At the r²SCAN+SOC level, Ga4In3PtSr2 in P-4m2 (remark: doubtful) shows an electronic DOS in a window of about ±0.2 eV centered on the Fermi energy of 0.314 states/eV per atom.
According to MS-B86bl, AuZrP2 in P4/nmm (on the lattice of CuZrP2) has an electronic DOS in a window of about ±0.2 eV centered on the Fermi energy of 0.326 states/eV per atom.
According to PBEsol, Al3In2N3P2 in R3m (same cell size and shape as Ga2Al3N3P2) has an electronic DOS in a window of about ±0.2 eV centered on the Fermi energy of 0.133 states/eV per atom.
At the LDA level, FePt4Pd3 in I4/mmm shows an electronic DOS in a window of about ±0.2 eV centered on the Fermi energy of 2.123 states/eV per atom and a highest spin magnetic moment among all atomic sites of 0.000 μB.
At the MS1 level, Y4La4Ba in I4/mmm shows an electronic DOS in a window of about ±0.2 eV centered on the Fermi energy of 1.410 states/eV per atom.
At the MS0 level, Ba2InSnP in P21/m (on the lattice of Ba2GaSnP) shows an electronic DOS in a window of about ±0.2 eV centered on the Fermi energy of 0.149 states/eV per atom.
According to LDA (VWN), TiPdCuIn in F-43m has an electronic DOS in a window of about ±0.2 eV centered on the Fermi energy of 0.521 states/eV per atom and a Fermi-surface average of v_F of 3.291 10⁵ m/s.
At the r2SCAN level, BaPbBi2 in Cmcm shows an electronic DOS in a window of about ±0.2 eV centered on the Fermi energy of 0.389 states/eV per atom.